Simulation summary

Calculations on polar orthorhombic (Pca21) HfO2 with Ba on 3.12% of the cation sites and Mo on 3.12% of the cation sites (mechanically free, single Hf30BaMoO64 SQS, monodomain, long axis as 1, polarization as 3, sign of P taken from the fluorite reference) with LDA (remark: not checked against measurements; functionals disagree widely) yield a 33 component of the piezoelectric stress tensor e of -1.69 C/m².

Calculations on polar orthorhombic (Pca21) Hf0.5Zr0.5O2 with La on 6.25% of the cation sites and W on 3.12% of the cation sites (mechanically free, single Zr15Hf14La2WO64 SQS, monodomain, long axis as 1, polarization as 3, sign of P taken from the fluorite reference) with LDA (remark: not checked against measurements) yield a 33 component of the piezoelectric stress tensor e of -1.79 C/m², a 31 component of the piezoelectric stress tensor e of -1.51 C/m², a 32 component of the piezoelectric stress tensor e of -1.51 C/m², a 15 component of the piezoelectric stress tensor e of -0.18 C/m² and a 24 component of the piezoelectric stress tensor e of 0.75 C/m².

With PBEsol, we obtain for polar o-ZrO2 (Pca21) with 12.5% Al on the cation sublattice in adjacent-site clusters and 3.12% compensating vacancies on the O sublattice (zero external stress, Zr28Al4O62 periodic cell, one domain, index 1 for the long axis and 3 for the polar axis, pointing along P relative to fluorite) (remark: not checked against measurements) a 33 component of the piezoelectric stress tensor e of -2.26 C/m², a 31 component of the piezoelectric stress tensor e of -1.65 C/m², a 32 component of the piezoelectric stress tensor e of -2.32 C/m², a 15 component of the piezoelectric stress tensor e of -0.14 C/m² and a 24 component of the piezoelectric stress tensor e of 0.52 C/m².

Calculations on La–Si co-doped polar o-phase HfO2 (Pca2_1) with La on 12.5% and Si on 6.25% of cation sites, compensated by vacancies on 3.12% of O sites (mechanically free, single Hf26La4Si2O62 SQS, monodomain, long axis as 1, polarization as 3, sign of P taken from the fluorite reference) with PBEsol (remark: not checked against measurements) yield a 33 component of the piezoelectric stress tensor e of -0.53 C/m², a 31 component of the piezoelectric stress tensor e of -0.36 C/m², a 32 component of the piezoelectric stress tensor e of -0.41 C/m², a 15 component of the piezoelectric stress tensor e of 0.51 C/m² and a 24 component of the piezoelectric stress tensor e of 1.35 C/m².

With r2SCAN, we obtain for polar orthorhombic (Pca21) Hf0.5Zr0.5O2 with La on 3.12% of the cation sites and P on 3.12% of the cation sites (mechanically free, single Hf15Zr15LaPO64 SQS, monodomain, long axis as 1, polarization as 3, sign of P taken from the fluorite reference) (remark: not checked against measurements) a 33 component of the piezoelectric stress tensor e of -1.25 C/m², a 31 component of the piezoelectric stress tensor e of -1.94 C/m², a 32 component of the piezoelectric stress tensor e of -1.52 C/m², a 15 component of the piezoelectric stress tensor e of -0.21 C/m² and a 24 component of the piezoelectric stress tensor e of 0.66 C/m².

With LDA, we obtain for polar orthorhombic (Pca21) Hf0.5Zr0.5O2 with Y on 6.25% of the cation sites and W on 3.12% of the cation sites (mechanically free, single Zr15Hf14Y2WO64 SQS, monodomain, long axis as 1, polarization as 3, sign of P taken from the fluorite reference) (remark: not checked against measurements) a 33 component of the piezoelectric stress tensor e of -1.64 C/m², a 31 component of the piezoelectric stress tensor e of -1.34 C/m², a 32 component of the piezoelectric stress tensor e of -1.52 C/m², a 15 component of the piezoelectric stress tensor e of -0.16 C/m² and a 24 component of the piezoelectric stress tensor e of 0.75 C/m².

With LDA, we obtain for wurtzite GaN with Be on 12.5% of the cation sites and Ge on 12.5% of the cation sites (stress-free, one quasi-random Ga36Be6Ge6N48 cell, single domain) (remark: not checked against measurements) a 33 component of the piezoelectric stress tensor e of 0.70 C/m², a 31 component of the piezoelectric stress tensor e of -0.41 C/m², a 15 component of the piezoelectric stress tensor e of -0.28 C/m² and an effective piezoelectric stress coefficient e31,f of a clamped film of -0.58 C/m².